DFT results

formula & system & method & remark & result \\
\hline
Zn (single atom) / free-standing pristine 1L 1H-MoTe$_{2}$ & transition state for permeation through the layer & r²SCAN+rVV10 & - & structural deformation energy of the sheet 2.27 eV \\
one Mn atom on unsupported monolayer h-BN with a di-vacancy defect & transition state for permeation through the layer & r²SCAN+rVV10 & - & structural deformation energy of the sheet 0.92 eV \\
single Ca atom on free-standing ML h-BN with an N-rich 5-7 tilt grain boundary (N-N bonds, misorientation 21.8°) & transition state for permeation through the layer & r²SCAN+rVV10 & - & structural deformation energy of the sheet 9.34 eV \\
single Hf atom on a freestanding hexagonal-phase SiO$_{2}$ bilayer, pristine & transition state for permeation through the layer & r²SCAN+rVV10 & - & structural deformation energy of the sheet 7.70 eV \\
isolated Mo atom on defective free-standing ML 1T-TiS$_{2}$ (one V_S, upper S sublayer) & transition state for permeation through the layer & r²SCAN+rVV10 & - & structural deformation energy of the sheet 3.21 eV \\
lone cadmium atom on a free-standing one-layer 1H-TaS$_{2}$ membrane with one missing S atom in the top face & transition state for permeation through the layer & rev-vdW-DF2 & - & structural deformation energy of the sheet 4.30 eV \\
one Zr atom on free-standing monolayer h-BN with a single B vacancy whose 3 rim atoms are replaced by O & at the transition state for passing through & r²SCAN+rVV10 & the highest hop lies on one face, not in the crossing & structural deformation energy of the sheet 4.82 eV \\
one Ca atom on free-standing pristine monolayer InSe & at the transition state for passing through & r²SCAN+rVV10 & - & structural deformation energy of the sheet 2.42 eV \\
single Ni atom on free-standing monolayer 1H-WS$_{2}$ with a single W vacancy & transition state for permeation through the layer & r²SCAN+rVV10 & - & structural deformation energy of the sheet 0.43 eV \\
one Co atom on free-standing monolayer h-BN with a single B vacancy whose 3 rim atoms are replaced by O & at the transition state for passing through & r²SCAN+rVV10 & - & structural deformation energy of the sheet 2.26 eV \\
one In atom on free-standing graphene with a single C vacancy whose 3 rim atoms are replaced by N & at the transition state for passing through & r²SCAN+rVV10 & - & structural deformation energy of the sheet 5.55 eV \\
single In atom on free-standing ML h-BN with an B-rich 5-7 tilt grain boundary (B-B bonds, misorientation 21.8°) & transition state for permeation through the layer & r²SCAN+rVV10 & - & structural deformation energy of the sheet 7.93 eV \\
single N atom on a pristine freestanding h-BN monolayer & at the penetration transition state & r²SCAN+rVV10 & bonds of the sheet break open; changing places with one of the sheet's atoms may be far easier; changing places with one of the sheet's atoms is probably far easier & energy penalty for distortion of the host sheet 7.21 eV; total spin moment M$_{s}$ 1 Bohr magnetons \\
single Pd atom on freestanding pristine monolayer 1T-ZrS$_{2}$ & transition state for permeation through the layer & r²SCAN+rVV10 & - & structural deformation energy of the sheet 2.38 eV \\
Ru (single atom) / free-standing pristine 1L 1H-WSe$_{2}$ & transition state for permeation through the layer & r²SCAN+rVV10 & - & structural deformation energy of the sheet 6.35 eV \\
one He atom on free-standing graphene with a divacancy whose 4 rim atoms are replaced by O & at the penetration transition state & r²SCAN+rVV10 & - & energy penalty for distortion of the host sheet 0.12 eV; total spin moment M$_{s}$ 0.00 Bohr magnetons \\
W adatom on porous free-standing graphene lacking one six-atom ring, the 6 dangling-bond edge atoms each capped by one H & transition state for permeation through the layer & r²SCAN+rVV10 & - & structural deformation energy of the sheet 3.34 eV \\
isolated Cr atom on defective free-standing ML 1T-TiS$_{2}$ (one V_S, upper S sublayer) & transition state for permeation through the layer & r²SCAN+rVV10 & - & structural deformation energy of the sheet 2.70 eV \\
one Cd atom on free-standing monolayer h-BN with a four-atom hole (one N and its three neighbours) whose 6 rim atoms each carry one H & at the transition state for passing through & r²SCAN+rVV10 & - & structural deformation energy of the sheet 0.87 eV \\
one Ar atom on free-standing graphene with a divacancy whose 4 rim atoms are replaced by N & at the transition state for passing through & r²SCAN+rVV10 & - & energy penalty for distortion of the host sheet 2.94 eV; total spin moment M$_{s}$ 0.00 Bohr magnetons \\
Sb/1H-WS$_{2}$ free-standing monolayer with two adjacent top-face S monovacancies (one Sb atom) & transition state for permeation through the layer & r²SCAN+rVV10 & - & structural deformation energy of the sheet 7.56 eV \\
single Y atom on free-standing pristine h-BN monolayer & transition state for permeation through the layer & r²SCAN+rVV10 & - & structural deformation energy of the sheet 13.83 eV \\
single Pd atom on suspended single-layer InSe with one V_Se in the top face & transition state for permeation through the layer & r²SCAN+rVV10 & - & structural deformation energy of the sheet 0.58 eV \\
one Ir atom on free-standing monolayer 1H-MoS2 with O in place of one S of the upper face & at the transition state for passing through & r²SCAN+rVV10 & - & structural deformation energy of the sheet 7.16 eV \\
one Al atom on free-standing pristine monolayer MoS$_{2}$ in the 1H phase, under 4% biaxial tension & transition state for permeation through the layer & r²SCAN+rVV10 & - & structural deformation energy of the sheet 5.20 eV \\
V (single atom) / free-standing pristine 1L 1H-MoS$_{2}$ & transition state for permeation through the layer & r²SCAN+rVV10 & - & structural deformation energy of the sheet 5.53 eV \\
single fluorine atom on a pristine suspended single-layer 1H-WS$_{2}$ membrane & at the penetration transition state & r²SCAN+rVV10 & - & energy penalty for distortion of the host sheet 2.11 eV; total spin moment M$_{s}$ 1 Bohr magnetons \\
one Ne atom on free-standing graphene with a six-atom hole (one ring) whose 6 rim atoms are replaced by N & at the transition state for passing through & r²SCAN+rVV10 & - & energy penalty for distortion of the host sheet 0.00 eV; total spin moment M$_{s}$ 0.00 Bohr magnetons \\
single Zn atom on suspended single-layer GaSe with one V_Se in the top face & transition state for permeation through the layer & r²SCAN+rVV10 & - & structural deformation energy of the sheet 1.85 eV \\
single Na atom on freestanding 1H-MoSe$_{2}$ monolayer with two adjacent Se column vacancies (four Se atoms missing) & transition state for permeation through the layer & r²SCAN+rVV10 & - & structural deformation energy of the sheet 0.89 eV \\
single Pd atom on freestanding 1H-WSe$_{2}$ monolayer with two adjacent Se column vacancies (four Se atoms missing) & transition state for permeation through the layer & r²SCAN+rVV10 & - & structural deformation energy of the sheet 3.08 eV \\
one Au atom on free-standing pristine monolayer 1H-WSe2 & at the transition state for passing through & r²SCAN+rVV10 & - & structural deformation energy of the sheet 6.10 eV \\